tantalum heminitride [P$\bar{3}$1m, #162], helium diffusing interstitially, highest saddle point for diffusion in the (001) plane, He coordinated by 3 Ta and 1 N / DFT (r2SCAN) / shortest helium-tantalum distance: 1.82 Å / shortest helium-nitrogen distance: 2.22 Å / d(He–nearest ideal Ta site): 1.67 Å / He jump distance: 1.20 Å